Computed values

r2SCAN gives He migration by the interstitial mechanism in Co (space group P63/mmc) (hcp) (remark: In r2SCAN this host's supercell distorts by itself, as its close-packed layers shift by about 0.02 Å into pairs, which gains about 0.3 eV) a migration barrier (in all three dimensions) of 0.20 eV.